Relaxed structures from a DFT study of interstitial H in amorphous SnO2

They can include metastable forms and reference structures, such as a clean host or a free molecule. Learned potentials proposed many of the starting structures, and made any amorphous part.

A periodic cell (HO104Sn52, charge +1), relaxed in r2SCAN:
157
Lattice="12.5653 0 0 0 12.5653 0 0 0 12.5653" pbc="T T T"
O 7.4 5.6 0.036
O 12.108 8.37 0.035
O 4.658 6.132 0.066
Sn 4.595 8.166 0.139
Sn 4.642 12.009 0.132
O 0.081 0.965 0.191
O 9.089 8.114 0.174
O 10.931 10.611 0.209
O 6.515 8.841 0.281
Sn 8.271 2.335 0.425
Sn 1.033 7.104 0.47
Sn 2.055 1.511 0.634
O 1.979 3.549 0.711
O 3.929 10.079 0.777
Sn 0.284 10.307 0.934
O 9.833 0.847 1.091
O 8.328 10.99 1.053
Sn 10.625 4.698 1.226
O 3.924 1.51 1.312
O 12.38 5.733 1.467
Sn 7.944 8.957 1.684
O 7.065 1.445 1.81
O 8.794 3.784 1.787
O 2.303 6.128 1.788
O 1.284 8.765 1.787
O 11.899 3.306 1.89
O 5.799 4.584 1.873
Sn 11.602 1.306 1.987
O 5.368 12.066 1.979
Sn 7.605 5.365 2.18
O 4.345 7.843 2.152
Sn 1.208 4.467 2.299
Sn 4.243 5.755 2.304
O 9.612 6.152 2.313
O 1.982 11.185 2.273
Sn 7.398 12.125 2.423
O 1.08 1.345 2.523
Sn 3.063 9.41 2.593
O 11.908 11.556 2.575
O 7.177 7.304 2.738
O 9.733 9.051 2.732
Sn 4.913 1.275 2.991
O 7.03 10.18 3.077
O 3.174 4.238 3.251
O 9.114 12.152 3.553
Sn 10.282 7.334 3.821
O 12.215 7.314 3.789
Sn 10.489 10.671 3.769
Sn 1.594 12.434 3.768
O 11.23 1.842 3.978
O 6.343 0.068 4.224
O 3.393 0.616 4.248
O 0.762 4.647 4.197
O 4.07 10.346 4.229
O 5.281 2.719 4.34
O 7.527 5.119 4.259
O 4.88 5.92 4.325
O 2.36 8.375 4.311
O 8.204 2.32 4.442
O 10.327 4.71 4.604
Sn 6.122 10.36 4.837
Sn 9.657 1.006 4.937
Sn 6.669 6.843 4.856
O 1.036 10.894 5.035
Sn 1.016 6.922 5.141
O 10.715 9.196 5.106
Sn 3.844 4.353 5.207
O 8.786 7.345 5.193
Sn 11.921 3.768 5.29
O 10.911 11.975 5.327
O 5.939 8.511 5.439
Sn 8.695 4.059 5.515
O 1.135 0.831 5.641
Sn 6.565 1.682 5.6
Sn 2.675 9.864 5.706
O 8.068 10.326 5.802
O 2.708 3.011 6.074
O 2.58 6.104 6.189
Sn 3.177 1.104 6.344
O 12.313 5.745 6.262
O 10.056 2.508 6.372
O 8.222 0.582 6.476
Sn 9.288 8.848 6.534
Sn 12.543 12.031 6.495
O 7.126 3.371 6.616
O 1.268 8.483 6.627
O 5.865 11.235 6.609
O 5.094 1.239 6.768
O 6.346 6.236 6.899
O 3.077 11.649 6.903
O 0.033 3.196 7.036
H 5.543 5.584 6.997
O 4.605 4.529 7.129
O 3.857 9.172 7.184
O 8.937 4.939 7.381
O 10.914 7.838 7.531
Sn 7.726 11.467 7.589
O 12.24 10.528 7.714
O 11.32 0.321 7.856
Sn 0.496 4.91 7.942
Sn 2.824 7.485 7.858
O 8.266 7.65 7.92
O 9.352 10.224 7.993
Sn 9.734 1.598 8.167
Sn 4.669 10.88 8.154
Sn 0.054 8.643 8.379
O 3.152 1.615 8.465
Sn 7.328 4.085 8.516
Sn 9.82 6.423 8.495
O 1.028 6.766 8.561
Sn 6.315 7.43 8.637
Sn 3.896 3.496 8.667
O 6.286 9.61 8.805
O 4.384 7.002 8.888
O 6.306 12.243 8.909
O 8.992 12.456 8.934
O 11.387 5.222 9.044
O 5.75 2.841 9.116
O 2.002 4.211 9.082
Sn 10.731 11.276 9.068
O 8.184 2.397 9.166
O 1.92 8.994 9.167
O 10.902 2.41 9.548
O 0.932 0.279 9.683
O 6.356 5.43 9.658
O 3.491 11.228 9.752
O 8.897 5.097 9.933
O 11.566 9.609 9.909
Sn 2.863 0.564 10.181
Sn 6.58 1.277 10.228
O 9.951 7.528 10.243
O 7.144 7.75 10.497
Sn 10.671 4.144 10.632
O 3.959 4.162 10.716
Sn 12.293 1.397 10.751
O 10.893 12.433 10.768
O 4.669 9.114 10.911
Sn 2.63 9.659 10.903
Sn 6.771 9.716 10.928
O 8.887 10.324 10.956
O 4.766 0.916 11.051
O 12.512 3.422 11.138
O 2.124 2.144 11.21
Sn 1.907 4.181 11.222
Sn 8.62 6.599 11.438
O 1.109 5.912 11.453
O 8.106 0.816 11.599
Sn 5.721 4.766 11.594
Sn 10.538 8.988 11.556
O 6.75 3.021 11.716
O 1.084 10.541 11.719
O 6.239 11.443 11.671
O 10.398 5.649 12.044
O 2.625 8.029 12.086
O 9.996 3.095 12.209
Sn 9.457 11.937 12.182
O 2.743 12.403 12.194

A periodic cell (HO104Sn52, charge +1), relaxed in HSE06:
157
Lattice="12.5653 0 0 0 12.5653 0 0 0 12.5653" pbc="T T T"
O 7.406 5.61 0.034
O 12.11 8.368 0.035
O 4.692 6.136 0.057
Sn 4.581 8.155 0.137
Sn 4.678 11.899 0.051
O 0.096 1.033 0.151
O 9.082 8.111 0.176
O 10.918 10.6 0.17
O 6.506 8.812 0.266
Sn 8.316 2.329 0.376
Sn 1.053 7.108 0.457
Sn 2.077 1.536 0.652
O 1.881 3.561 0.718
O 3.953 10.057 0.8
O 9.87 0.808 1.021
Sn 0.247 10.24 0.97
O 8.3 10.977 1.045
Sn 10.65 4.757 1.268
O 3.855 1.728 1.45
O 12.399 5.788 1.494
O 8.821 3.825 1.719
O 2.341 6.12 1.737
Sn 7.911 8.958 1.679
O 7.185 1.436 1.755
O 1.314 8.731 1.781
Sn 11.586 1.39 1.892
O 11.904 3.372 1.938
O 5.817 4.624 1.894
O 5.355 12.155 1.874
Sn 7.623 5.365 2.183
O 4.333 7.837 2.155
Sn 1.224 4.521 2.318
Sn 4.257 5.762 2.309
O 2.004 11.15 2.333
O 9.631 6.157 2.368
Sn 7.37 12.138 2.395
O 1.03 1.27 2.484
Sn 3.062 9.405 2.612
O 11.933 11.329 2.58
O 7.192 7.292 2.75
O 9.673 9.048 2.745
Sn 4.809 1.214 3.035
O 6.949 10.195 3.049
O 3.171 4.265 3.234
O 9.057 12.084 3.554
O 11.16 1.654 3.818
Sn 10.262 7.388 3.839
Sn 10.462 10.652 3.765
Sn 1.529 12.416 3.772
O 12.186 7.319 3.876
O 6.285 0.132 4.149
O 0.803 4.768 4.218
O 3.333 0.558 4.277
O 5.267 2.709 4.322
O 7.579 5.096 4.263
O 4.898 5.86 4.343
O 2.344 8.419 4.341
O 4.094 10.31 4.252
O 8.2 2.32 4.434
O 10.359 4.65 4.63
Sn 6.117 10.266 4.845
Sn 9.636 0.979 4.872
Sn 6.683 6.778 4.874
Sn 3.952 4.198 5.131
O 10.655 9.189 5.109
O 1.028 10.904 5.07
Sn 1.029 7.016 5.199
O 8.786 7.319 5.216
O 10.862 11.944 5.336
Sn 12.01 4.002 5.407
O 5.939 8.433 5.441
Sn 8.723 4.008 5.523
Sn 6.565 1.667 5.574
O 1.097 0.811 5.661
Sn 2.678 9.909 5.727
O 8.035 10.265 5.799
O 2.677 2.967 5.934
O 10.061 2.44 6.348
O 12.328 5.835 6.344
O 2.524 6.225 6.316
O 8.172 0.538 6.38
Sn 3.145 1.1 6.36
Sn 12.49 12.026 6.484
O 7.135 3.354 6.6
Sn 9.264 8.82 6.556
O 5.856 11.199 6.583
O 5.072 1.237 6.706
O 1.237 8.569 6.658
O 6.341 6.181 6.914
O 3.089 11.666 6.926
H 5.53 5.556 6.984
O 0.059 3.306 7.101
O 4.568 4.476 7.084
O 3.845 9.206 7.198
O 8.958 4.909 7.388
Sn 7.714 11.477 7.531
O 10.884 7.849 7.57
O 12.181 10.541 7.715
O 11.343 0.326 7.887
Sn 2.811 7.547 7.893
O 8.251 7.611 7.929
Sn 0.534 5.003 8.037
O 9.302 10.218 7.987
Sn 9.766 1.605 8.152
Sn 4.681 10.889 8.165
Sn 0.033 8.684 8.391
O 3.167 1.661 8.473
Sn 7.34 4.07 8.494
Sn 9.814 6.412 8.517
O 1.006 6.854 8.637
Sn 6.305 7.399 8.637
Sn 3.923 3.529 8.693
O 6.255 9.574 8.816
O 8.987 12.468 8.85
O 4.381 7.017 8.879
O 6.312 12.237 8.865
O 8.187 2.382 9.117
O 5.765 2.837 9.103
O 2.049 4.272 9.106
O 11.389 5.242 9.076
Sn 10.685 11.269 9.054
O 1.906 9.061 9.175
O 10.882 2.412 9.556
O 6.372 5.408 9.634
O 0.98 0.327 9.733
O 3.507 11.258 9.77
O 8.919 5.093 9.949
O 11.54 9.619 9.909
Sn 2.903 0.606 10.201
Sn 6.607 1.275 10.194
O 9.953 7.517 10.263
O 7.146 7.716 10.487
Sn 10.697 4.142 10.65
Sn 12.261 1.385 10.731
O 3.994 4.192 10.718
O 10.867 12.423 10.737
O 4.649 9.141 10.937
Sn 2.615 9.68 10.912
Sn 6.779 9.664 10.902
O 8.877 10.303 10.94
O 4.824 0.878 11.036
O 12.558 3.404 11.048
Sn 1.931 4.178 11.245
O 2.247 2.183 11.255
Sn 8.632 6.59 11.449
O 8.117 0.806 11.546
O 1.113 5.891 11.471
Sn 5.753 4.772 11.586
Sn 10.529 8.985 11.557
O 6.281 11.39 11.628
O 6.792 3.04 11.689
O 1.125 10.561 11.809
O 10.398 5.625 12.066
O 2.623 8.033 12.063
O 10.058 3.054 12.197
Sn 9.436 11.908 12.165
O 2.812 12.446 12.232

A periodic cell (HO104Sn52, charge +1), relaxed in r2SCAN:
157
Lattice="12.5653 0 0 0 12.5653 0 0 0 12.5653" pbc="T T T"
O 12.551 0.939 0.047
Sn 4.649 12.07 0.006
O 7.395 5.568 0.076
O 4.781 6.124 0.093
Sn 4.596 8.104 0.074
O 9.064 8.084 0.139
O 12.039 8.325 0.094
O 10.846 10.588 0.132
O 6.479 8.848 0.274
Sn 8.193 2.314 0.357
Sn 1.971 1.363 0.536
Sn 1.036 7.093 0.473
O 3.826 10.07 0.619
O 1.882 3.399 0.765
O 9.748 0.803 0.972
Sn 0.144 10.187 0.955
O 8.298 10.906 0.977
O 3.865 1.317 1.196
Sn 10.49 4.695 1.162
O 12.295 5.77 1.5
O 7.013 1.295 1.635
O 2.347 5.841 1.595
O 11.749 3.292 1.734
Sn 7.947 8.884 1.661
Sn 11.508 1.3 1.818
O 8.652 3.775 1.764
O 1.332 8.735 1.79
O 5.338 11.88 1.879
O 4.277 7.922 2.149
Sn 0.968 4.404 2.241
O 5.565 4.646 2.191
Sn 7.578 5.418 2.179
O 0.965 1.203 2.342
O 9.617 6.122 2.345
O 2.034 11.257 2.312
Sn 7.386 12.027 2.345
Sn 3.09 9.566 2.548
O 11.923 11.316 2.547
Sn 4.044 6.017 2.684
O 7.119 7.286 2.729
O 9.752 8.951 2.725
Sn 4.817 1.002 2.907
H 5.555 3.884 2.878
O 7.034 10.096 3.044
O 9.097 12.031 3.478
O 11.206 1.551 3.772
Sn 10.431 7.268 3.823
Sn 10.476 10.58 3.757
Sn 1.458 12.493 3.759
O 5.378 2.637 3.855
O 0.928 3.481 3.939
O 12.368 7.089 3.854
O 2.583 5.566 4.102
O 6.335 12.559 4.114
O 3.273 0.682 4.206
O 7.682 5.101 4.218
O 4.164 10.397 4.231
O 8.305 2.295 4.274
O 2.448 8.552 4.31
O 5.066 5.848 4.513
O 10.58 4.669 4.634
Sn 9.655 0.906 4.832
Sn 6.18 10.234 4.829
Sn 6.863 6.732 5.084
Sn 1.338 7.05 5.125
O 10.823 9.107 5.068
O 1.044 10.992 5.081
O 8.918 7.29 5.202
Sn 6.577 1.719 5.306
Sn 12.177 3.694 5.343
O 10.886 11.886 5.327
Sn 8.877 3.99 5.431
O 6 8.404 5.501
O 1.078 0.959 5.648
Sn 3.772 4.871 5.735
Sn 2.733 10.013 5.743
O 8.129 10.269 5.721
O 2.757 3.231 6.129
O 0.321 5.557 6.077
O 10.122 2.424 6.24
O 8.184 0.583 6.33
Sn 3.163 1.254 6.272
O 7.099 3.398 6.29
O 5.101 1.375 6.514
O 2.843 6.474 6.515
Sn 9.379 8.837 6.513
O 5.904 11.219 6.538
Sn 12.507 12.114 6.508
O 1.323 8.608 6.655
O 3.134 11.781 6.867
O 6.529 6.117 7.013
O 12.516 3.231 7.211
O 3.884 9.299 7.245
O 8.954 4.873 7.296
O 4.712 4.504 7.474
O 10.956 7.763 7.479
Sn 7.729 11.493 7.491
O 12.226 10.588 7.707
O 11.246 0.387 7.83
O 8.314 7.729 7.91
O 9.375 10.276 7.908
Sn 0.497 4.981 8.015
Sn 9.606 1.681 8.077
Sn 6.88 4.193 8.108
Sn 2.854 7.72 8.12
Sn 4.728 10.974 8.149
O 3.103 1.612 8.392
Sn 0.027 8.695 8.363
Sn 9.751 6.382 8.454
O 0.997 6.857 8.586
Sn 6.342 7.435 8.592
Sn 3.766 3.463 8.844
O 6.325 9.659 8.791
O 6.26 12.324 8.785
O 7.985 2.531 8.871
O 8.916 12.509 8.85
O 11.362 5.258 9.018
O 4.439 7.104 9.022
Sn 10.689 11.318 9.017
O 5.624 2.843 9.151
O 1.932 4.242 9.18
O 1.857 9.092 9.301
O 0.866 0.287 9.584
O 10.727 2.41 9.55
O 6.385 5.423 9.657
O 3.478 11.231 9.711
O 8.902 5.147 9.927
O 11.519 9.633 9.867
Sn 2.803 0.533 10.086
Sn 6.57 1.336 10.119
O 9.929 7.538 10.207
O 7.12 7.738 10.482
Sn 12.195 1.396 10.626
Sn 10.607 4.169 10.591
O 10.828 12.421 10.708
O 3.878 4.17 10.817
O 4.649 9.143 10.893
Sn 6.75 9.706 10.899
O 8.836 10.306 10.871
O 4.737 0.916 10.951
O 12.445 3.394 11.07
Sn 2.64 9.762 11.059
O 2.102 2.114 11.16
Sn 1.832 4.14 11.327
O 8.1 0.863 11.444
Sn 8.59 6.581 11.4
Sn 5.714 4.798 11.49
O 0.99 5.856 11.502
Sn 10.507 8.968 11.502
O 6.258 11.465 11.599
O 6.66 3.024 11.723
O 0.975 10.491 11.778
O 10.403 5.685 12.019
O 2.617 7.963 12.04
O 2.704 12.303 12.04
Sn 9.365 11.904 12.087
O 9.887 3.16 12.188

A periodic cell (HO104Sn52, charge +1), relaxed in HSE06:
157
Lattice="12.5653 0 0 0 12.5653 0 0 0 12.5653" pbc="T T T"
O 12.56 0.96 0.022
O 4.789 6.144 0.021
O 7.397 5.581 0.08
Sn 4.585 8.105 0.096
O 9.067 8.091 0.139
O 12.043 8.309 0.067
O 10.845 10.578 0.093
Sn 8.202 2.318 0.328
O 6.473 8.837 0.268
Sn 1.975 1.343 0.524
Sn 1.046 7.082 0.486
O 3.845 10.056 0.674
O 1.866 3.375 0.753
O 9.778 0.792 0.918
Sn 0.112 10.132 0.953
O 8.3 10.912 0.978
O 3.844 1.3 1.208
Sn 10.48 4.713 1.179
O 12.301 5.779 1.512
O 7.081 1.294 1.618
O 2.356 5.81 1.633
O 11.738 3.304 1.713
O 8.646 3.804 1.731
Sn 7.938 8.893 1.651
Sn 11.507 1.319 1.774
O 1.323 8.716 1.797
O 5.365 11.918 1.849
Sn 0.955 4.388 2.201
O 5.548 4.704 2.211
Sn 7.577 5.433 2.183
O 4.25 7.896 2.165
O 0.95 1.163 2.319
Sn 7.391 12.036 2.342
O 9.63 6.117 2.379
O 2.048 11.248 2.361
O 11.919 11.21 2.539
Sn 3.077 9.559 2.559
O 7.142 7.294 2.706
O 9.729 8.958 2.733
Sn 4.017 6.026 2.76
Sn 4.802 0.99 2.908
H 5.537 3.915 2.856
O 7.025 10.108 3.034
O 9.091 12.022 3.479
O 11.187 1.491 3.707
O 5.399 2.627 3.801
Sn 10.404 7.306 3.833
Sn 10.464 10.583 3.757
Sn 1.47 12.504 3.768
O 0.902 3.516 3.914
O 12.328 7.093 3.923
O 6.328 0.015 4.086
O 3.275 0.689 4.208
O 7.7 5.111 4.225
O 2.57 5.623 4.165
O 4.178 10.373 4.239
O 8.323 2.321 4.273
O 2.424 8.584 4.326
O 5.062 5.809 4.556
O 10.588 4.651 4.675
Sn 9.655 0.915 4.807
Sn 6.184 10.201 4.821
Sn 6.864 6.697 5.123
Sn 1.329 7.092 5.148
O 10.777 9.122 5.075
O 1.058 11.013 5.096
O 8.91 7.289 5.218
Sn 6.581 1.738 5.262
O 10.885 11.901 5.316
Sn 12.232 3.798 5.361
Sn 8.886 3.983 5.447
O 5.997 8.372 5.456
O 1.095 0.945 5.656
Sn 2.743 10.039 5.746
O 8.117 10.246 5.718
Sn 3.743 4.896 5.782
O 2.77 3.223 6.073
O 0.35 5.6 6.124
O 10.1 2.399 6.249
O 8.157 0.571 6.255
Sn 3.182 1.26 6.272
O 7.102 3.402 6.282
O 5.115 1.378 6.469
O 2.838 6.506 6.547
Sn 9.358 8.83 6.529
O 5.913 11.172 6.538
Sn 12.496 12.12 6.492
O 1.314 8.626 6.666
O 3.172 11.791 6.858
O 6.522 6.109 7.039
O 12.512 3.284 7.21
O 3.861 9.309 7.249
O 8.946 4.878 7.305
Sn 7.737 11.528 7.433
O 4.693 4.486 7.49
O 10.937 7.772 7.503
O 12.216 10.599 7.698
O 11.272 0.394 7.837
O 8.305 7.717 7.92
O 9.35 10.289 7.897
Sn 9.633 1.699 8.081
Sn 6.881 4.175 8.101
Sn 0.499 5.005 8.06
Sn 2.848 7.741 8.137
Sn 4.745 10.954 8.154
O 3.121 1.624 8.395
Sn 0.018 8.71 8.355
Sn 9.741 6.38 8.469
O 0.988 6.881 8.601
Sn 6.336 7.414 8.621
O 7.99 2.522 8.847
O 6.276 9.61 8.825
O 6.283 12.3 8.767
O 8.929 12.527 8.785
Sn 3.782 3.457 8.876
O 11.356 5.263 9.033
O 4.431 7.117 9.02
Sn 10.68 11.321 8.99
O 5.638 2.826 9.141
O 1.948 4.252 9.183
O 1.844 9.095 9.313
O 0.888 0.309 9.603
O 10.726 2.416 9.561
O 6.391 5.404 9.645
O 3.477 11.23 9.693
O 11.495 9.636 9.845
O 8.919 5.152 9.947
Sn 2.822 0.529 10.081
Sn 6.578 1.32 10.095
O 9.928 7.528 10.22
O 7.127 7.723 10.49
Sn 12.184 1.384 10.614
Sn 10.618 4.171 10.607
O 10.809 12.418 10.679
O 3.894 4.159 10.819
O 4.761 0.89 10.935
O 4.616 9.155 10.93
Sn 6.737 9.684 10.9
O 8.813 10.297 10.874
O 12.464 3.379 11.034
Sn 2.628 9.755 11.062
O 2.153 2.107 11.168
Sn 1.848 4.114 11.325
O 8.09 0.855 11.421
Sn 8.597 6.581 11.415
Sn 5.73 4.807 11.481
O 1.026 5.824 11.544
Sn 10.498 8.968 11.486
O 6.246 11.434 11.593
O 6.67 3.04 11.718
O 0.999 10.492 11.826
O 10.403 5.674 12.034
O 2.732 12.294 12.028
O 2.605 7.975 12.067
Sn 9.354 11.891 12.072
O 9.893 3.16 12.186
Sn 4.657 12.051 12.562

A periodic cell (HO104Sn52, charge -1), relaxed in r2SCAN:
157
Lattice="12.5653 0 0 0 12.5653 0 0 0 12.5653" pbc="T T T"
O 7.393 5.588 0.034
Sn 4.613 8.136 0.034
Sn 4.657 12.066 0.024
O 12.554 0.989 0.102
O 12.093 8.27 0.071
O 9.085 8.108 0.156
O 6.504 8.861 0.262
O 10.909 10.585 0.256
Sn 8.215 2.321 0.383
Sn 1.111 7.031 0.412
Sn 1.978 1.39 0.528
O 1.889 3.421 0.693
O 3.863 10.084 0.667
O 9.786 0.86 1.033
Sn 0.232 10.057 1.036
O 8.318 10.934 1.007
O 3.875 1.316 1.184
Sn 10.483 4.723 1.186
O 12.346 5.742 1.446
O 2.405 5.799 1.549
O 7.034 1.31 1.674
O 1.485 8.569 1.732
Sn 7.936 8.888 1.686
O 11.734 3.315 1.799
O 8.638 3.796 1.768
O 5.35 11.919 1.9
Sn 11.551 1.328 1.955
O 5.544 4.805 1.953
O 4.327 7.884 2.105
Sn 1.017 4.391 2.217
Sn 7.459 5.378 2.175
O 9.607 6.138 2.348
O 1.838 11.091 2.294
O 1.09 1.363 2.371
Sn 7.412 12.046 2.39
Sn 3.126 9.504 2.548
Sn 4.108 5.965 2.654
H 11.978 9.673 2.66
O 7.151 7.292 2.76
O 9.659 8.991 2.787
O 11.925 12.029 2.776
Sn 4.793 1.025 2.922
O 7.003 10.112 3.036
O 9.153 12.03 3.503
Sn 10.65 10.622 3.681
Sn 1.329 12.461 3.691
O 12.34 7.117 3.823
Sn 10.402 7.311 3.808
O 11.196 1.838 4.002
O 5.292 2.536 4.031
O 0.983 3.562 3.956
O 2.624 5.559 4.069
O 3.208 0.573 4.167
O 7.671 5.106 4.226
O 4.122 10.389 4.207
O 6.343 12.488 4.158
O 8.264 2.233 4.32
O 2.434 8.517 4.303
O 5.094 5.837 4.505
O 10.513 4.659 4.679
Sn 6.159 10.269 4.824
Sn 9.641 0.888 4.914
Sn 6.865 6.769 5.047
Sn 1.32 6.99 5.086
O 10.815 9.15 5.068
O 0.996 10.971 5.073
Sn 12.056 3.504 5.207
O 8.919 7.305 5.218
Sn 6.539 1.637 5.381
Sn 8.813 3.969 5.442
O 5.941 8.421 5.428
O 10.883 11.892 5.371
O 1.049 0.946 5.633
Sn 3.807 4.848 5.693
Sn 2.688 9.988 5.722
O 8.063 10.245 5.8
O 0.282 5.519 5.996
Sn 3.13 1.199 6.214
O 2.821 3.211 6.223
O 10.008 2.413 6.341
O 7.051 3.357 6.312
O 8.143 0.523 6.386
O 2.835 6.427 6.493
Sn 9.391 8.858 6.504
O 5.857 11.226 6.545
Sn 12.508 12.106 6.537
O 5.051 1.28 6.589
O 1.312 8.577 6.638
O 3.067 11.745 6.851
O 6.521 6.167 6.98
O 12.479 3.178 7.101
O 3.86 9.29 7.229
O 8.881 4.874 7.319
O 4.732 4.551 7.464
O 10.953 7.757 7.477
Sn 7.692 11.433 7.557
O 12.236 10.574 7.73
O 11.235 0.367 7.871
Sn 0.473 4.927 7.896
O 8.331 7.742 7.918
O 9.398 10.267 7.931
Sn 6.869 4.198 8.102
Sn 2.845 7.682 8.084
Sn 4.689 10.977 8.131
Sn 9.585 1.651 8.157
O 3.057 1.553 8.371
Sn 0.025 8.665 8.354
Sn 9.747 6.377 8.455
O 0.985 6.812 8.537
Sn 6.36 7.438 8.583
Sn 3.742 3.411 8.722
O 6.37 9.707 8.771
O 6.237 12.323 8.816
O 7.976 2.53 8.931
O 8.901 12.475 8.908
O 11.357 5.217 8.96
O 4.451 7.175 9.023
O 5.607 2.821 9.107
O 1.907 4.199 9.093
Sn 10.693 11.302 9.061
O 1.849 9.057 9.279
O 0.844 0.26 9.627
O 10.729 2.396 9.6
O 6.412 5.44 9.628
O 3.428 11.229 9.674
O 8.927 5.162 9.944
O 11.551 9.629 9.895
Sn 2.793 0.528 10.089
Sn 6.57 1.351 10.144
O 9.957 7.555 10.217
O 7.145 7.779 10.465
Sn 10.632 4.189 10.603
Sn 12.207 1.399 10.685
O 3.885 4.107 10.722
O 10.852 12.408 10.758
O 4.671 9.25 10.892
Sn 6.785 9.743 10.901
O 8.899 10.33 10.919
O 4.732 0.902 10.954
Sn 2.621 9.769 11.017
O 2.079 2.099 11.134
O 12.462 3.413 11.069
Sn 1.868 4.137 11.248
O 1.042 5.863 11.402
Sn 8.61 6.609 11.409
O 8.132 0.865 11.482
Sn 5.717 4.788 11.454
Sn 10.552 8.978 11.547
O 6.292 11.491 11.631
O 6.671 3.013 11.704
O 0.987 10.461 11.832
O 10.425 5.705 12.029
O 2.648 7.981 11.96
O 2.71 12.299 12.046
O 9.896 3.195 12.203
Sn 9.425 11.927 12.166
O 4.704 6.202 12.325

A periodic cell (HO104Sn52, charge -1), relaxed in HSE06:
157
Lattice="12.5653 0 0 0 12.5653 0 0 0 12.5653" pbc="T T T"
O 7.4 5.6 0.031
O 12.114 8.26 0.032
Sn 4.662 12.038 0.017
O 0.005 0.995 0.093
Sn 4.607 8.142 0.07
O 9.097 8.118 0.154
O 10.928 10.58 0.216
O 6.508 8.852 0.259
Sn 8.231 2.329 0.358
Sn 1.123 7.014 0.421
Sn 1.983 1.376 0.519
O 1.88 3.402 0.679
O 3.888 10.076 0.738
O 9.834 0.855 0.994
Sn 0.233 10.013 1.017
O 8.337 10.946 1.011
O 3.85 1.281 1.208
Sn 10.478 4.735 1.202
O 12.35 5.742 1.451
O 2.408 5.769 1.574
O 7.119 1.314 1.661
O 8.634 3.832 1.738
O 1.473 8.543 1.742
Sn 7.942 8.905 1.676
O 11.723 3.312 1.779
O 5.391 11.954 1.868
Sn 11.56 1.327 1.956
O 5.544 4.86 1.966
O 4.298 7.864 2.125
Sn 1.004 4.369 2.178
Sn 7.458 5.398 2.177
O 1.804 11.06 2.315
O 1.084 1.336 2.361
O 9.632 6.142 2.375
Sn 7.426 12.063 2.385
Sn 3.103 9.489 2.566
H 11.957 9.709 2.62
Sn 4.094 5.962 2.697
O 7.186 7.307 2.735
O 9.665 9.023 2.779
O 11.909 12.054 2.834
Sn 4.752 0.973 2.941
O 7.018 10.132 3.027
O 9.154 12.06 3.506
Sn 10.627 10.653 3.697
Sn 1.311 12.444 3.694
Sn 10.38 7.359 3.808
O 0.965 3.599 3.928
O 12.303 7.142 3.879
O 11.192 1.868 4.004
O 5.305 2.498 3.977
O 2.625 5.601 4.107
O 6.333 12.479 4.142
O 3.186 0.542 4.173
O 7.683 5.129 4.231
O 4.117 10.374 4.208
O 8.272 2.263 4.327
O 2.409 8.533 4.32
O 5.095 5.8 4.533
O 10.503 4.65 4.726
Sn 6.16 10.267 4.806
Sn 9.643 0.921 4.911
Sn 6.856 6.756 5.072
Sn 1.309 7.003 5.097
O 10.773 9.187 5.071
O 0.998 10.977 5.094
Sn 12.068 3.536 5.197
O 8.909 7.326 5.218
Sn 6.538 1.648 5.345
O 5.936 8.415 5.357
O 10.867 11.924 5.383
Sn 8.804 3.975 5.46
O 1.061 0.922 5.649
Sn 3.783 4.859 5.719
Sn 2.688 9.999 5.728
O 8.052 10.236 5.798
O 0.304 5.52 6.007
Sn 3.137 1.19 6.219
O 2.839 3.188 6.153
O 8.113 0.519 6.32
O 7.038 3.362 6.305
O 9.977 2.405 6.366
O 5.058 1.259 6.54
O 2.823 6.434 6.512
Sn 9.369 8.857 6.517
Sn 12.494 12.11 6.533
O 1.302 8.578 6.642
O 5.863 11.18 6.551
O 3.094 11.74 6.849
O 6.498 6.182 6.995
O 12.47 3.2 7.083
O 3.836 9.286 7.228
O 8.85 4.884 7.332
O 4.713 4.526 7.472
O 10.931 7.765 7.49
Sn 7.698 11.473 7.506
O 12.225 10.578 7.722
O 11.259 0.372 7.891
Sn 0.468 4.931 7.902
O 8.322 7.73 7.925
O 9.368 10.278 7.926
Sn 6.863 4.183 8.098
Sn 2.833 7.682 8.085
Sn 4.703 10.944 8.136
Sn 9.612 1.671 8.178
Sn 0.014 8.669 8.337
O 3.08 1.563 8.377
Sn 9.736 6.377 8.468
O 0.968 6.818 8.53
Sn 6.35 7.425 8.609
Sn 3.754 3.41 8.758
O 6.315 9.656 8.806
O 6.26 12.295 8.807
O 7.976 2.52 8.915
O 8.913 12.492 8.853
O 11.348 5.21 8.956
O 4.438 7.188 9.018
Sn 10.681 11.302 9.041
O 5.616 2.808 9.104
O 1.914 4.202 9.082
O 1.835 9.041 9.278
O 10.733 2.401 9.623
O 6.417 5.425 9.617
O 0.867 0.285 9.652
O 3.427 11.221 9.656
O 11.532 9.629 9.871
O 8.948 5.17 9.964
Sn 2.815 0.521 10.088
Sn 6.58 1.341 10.13
O 9.963 7.547 10.229
O 7.159 7.768 10.47
Sn 10.649 4.197 10.617
Sn 12.201 1.385 10.689
O 3.896 4.119 10.723
O 10.837 12.406 10.734
O 4.759 0.873 10.945
O 4.644 9.263 10.94
Sn 6.779 9.722 10.902
O 8.889 10.327 10.925
O 12.48 3.396 11.044
Sn 2.617 9.742 10.996
O 2.136 2.097 11.142
Sn 1.878 4.115 11.24
O 1.077 5.838 11.429
Sn 8.623 6.612 11.423
O 8.129 0.86 11.468
Sn 5.736 4.802 11.452
Sn 10.555 8.981 11.534
O 6.286 11.458 11.633
O 6.68 3.028 11.7
O 1.028 10.456 11.851
O 10.43 5.696 12.044
O 2.647 7.989 11.992
O 2.737 12.294 12.036
O 9.9 3.203 12.198
Sn 9.428 11.92 12.157
O 4.731 6.229 12.286
